Simulation summary

When the reaction C5H7O2* + H* → Hacac at a full inhibitor layer of acetylacetone (enol) (bound by Hacac + OH* → C5H7O2* + H2O; 2.8 per nm²) on Cu2O(100) with 5.6 bridging OH per nm² (a model of copper's native oxide) (1.43 nm² cell) is calculated with transition-state theory on r²SCAN+rVV10 (remark: this method missed its lab check on layers' densities and losses; the saddle may be that of another motion), the log10 of the net turnover frequency in s⁻¹ at 150 °C, neglecting competing reactions is -16.2, the log10 of the net turnover frequency in s⁻¹ at 250 °C, neglecting competing reactions is -9.6, the log10 of the net turnover frequency in s⁻¹ at 350 °C, neglecting competing reactions is -5.1 and the log10 of the net turnover frequency in s⁻¹ at 450 °C, neglecting competing reactions is -1.8.
When the Si–Ta pair (neutral atoms, isolated) (lowest-lying state found, unrestricted orbitals) is calculated with scalar-relativistic r²SCAN, the ⟨S²⟩ at 0.6 Å is 0.76, the ⟨S²⟩ at 0.7 Å is 0.76, the ⟨S²⟩ at 0.8 Å is 0.76, the ⟨S²⟩ at 0.9 Å is 0.76, the ⟨S²⟩ at 1 Å is 3.76 and the ⟨S²⟩ at 1.1 Å is 3.76.
We ran HSE06 on r²SCAN+rVV10 geometries on B3-type ZnO with Be at 4.17% cation-site occupancy (stress-free, Zn46Be2O48 SQS supercell, one configuration) (remark: this method missed its lab check) and found that its theoretical band gap E_g (counting any defect levels) is 2.6 eV.
When amorphous InGaZnO4 with an O vacancy (168-atom model no. 5) is calculated with HSE06 (relaxed in HSE06) + transition-state theory with r²SCAN prefactors (remark: a learned potential made the glass; not checked against measurements; corrected for the glass's own relaxation), the log10 defect diffusivity (cm²/s), 100 °C, E_F at conduction band minimum, trapping at q = 0 is -17.6, the log10 defect diffusivity (cm²/s), 200 °C, E_F at conduction band minimum, trapping at q = 0 is -14.2, the log10 defect diffusivity (cm²/s), 300 °C, E_F at conduction band minimum, trapping at q = 0 is -12.0 and the log10 defect diffusivity (cm²/s), 400 °C, E_F at conduction band minimum, trapping at q = 0 is -10.5.
When dangling bond on a germanium atom with two Ge and one O nearest neighbors, in the vicinity of the HfO2/Ge(001) interface (0.4 Å into the Ge from interface 2, the lower (001) face of Ge against HfO2, total charge +1, reaction: Ge-H + H in a bond of the channel → bare Ge + H2) is calculated with HISS (remark: one path at one site in one model; an end point may not be fully relaxed; may include a change elsewhere in the stack; the path dips below its start; not checked against measurements), the ΔE_IS relative to a lone neutral dangling bond, H2 gas and a hole at E_v of Ge is -0.13 eV.
When gaseous Si(SiH3)F3 (name: trifluoro(silyl)silane) is calculated with PBE0-D3(BJ)//ωB97X-D3(BJ), the vertical ionisation energy (VIE) is 11.64 eV and the adiabatic IP is 10.43 eV.
When the reaction C2H5* → CH3CH* + H* on W(110) is calculated with RPBE//rev-vdW-DF2 (remark: not checked against measurements), the ΔE_rxn (species adsorbed separately) is -0.44 eV.
When one He atom in amorphous GeS2 is calculated with rev-vdW-DF2 on r²SCAN+rVV10 geometries (remark: not checked against measurements; a learned potential made the glass; in some cells a lower path may be missing), the overall permeation barrier along the optimal minimum-energy path (MEP) through the glass, referenced to the isolated gas species (5-cell median) is 0.25 eV and the median diffusion activation energy E_D (5 cells, maximum along the most favourable pathway through the glass, measured from the most stable site) is 0.29 eV.
When the reaction O-H* + MoCl5 → O-MoCl4* + HCl at a full inhibitor layer of acetylacetone (enol) (bound by Hacac + OH* → C5H7O2* + H2O; 3.1 per nm²), less one molecule per cell, on amorphous Ta2O5 with 4.7 OH per nm² (1.27 nm² cell, gas at 10 Pa) is calculated with transition-state theory on HSE06-D3(BJ)//r²SCAN+rVV10 (remark: not checked against measurements; one patch of a glass that a learned potential made; the slab has a lower form; with estimated vibrations), the log10 of the net turnover frequency in s⁻¹ at 250 °C, neglecting competing reactions is 4.1, the log10 of the net turnover frequency in s⁻¹ at 400 °C, neglecting competing reactions is 4.1 and the log10 of the net turnover frequency in s⁻¹ at 550 °C, neglecting competing reactions is 4.0.
We ran r²SCAN on an O atom (neighbours Zn at 1.96 Å (which has 4 O), Zn at 2.04 Å (5 O), In at 2.07 Å (5 O), Zn at 2.08 Å (4 O); 2.49 Å from the defect) at interstitial H (charge -1; as H on metal; nearest metals Ga at 1.5 Å, Ga at 2.3 Å, Zn at 2.5 Å, Zn at 3.0 Å and Ga at 3.1 Å) in amorphous In-Ga-Zn-O (In:Ga:Zn = 1:1:4) (remark: not checked against measurements; a learned potential made the glass; usually not the lowest form at this charge; without the cell's charged background, about 0.2 eV higher per unit of positive charge; with the core hole its sign may differ) and found that its initial-state O 1s core-level shift (CLS) from the mean O binding energy in the defect-free film is -0.63 eV and its initial-state ΔBE(O 1s) vs. the same atom without the defect is -0.94 eV.
We ran r²SCAN + Boltzmann transport with a constant mean free path on BaSn3 intermetallic (space group P63/mmc, No. 194) (DFT-r2SCAN optimised crystal structure) (remark: this method missed its lab check; so anisotropic that a polycrystal's value can lie far from the mean) and found that its single-band carrier concentration at 295 K from the absolute value of the mean R_H is 1.09 ×10²² cm⁻³.
We ran r²SCAN+rVV10//rev-vdW-DF2 on Cu(111) with adsorbed PH (remark: the same calculation in rev-vdW-DF2 missed its lab check) and found that its energy of formation from PH3(g) and H2(g) is -0.88 eV.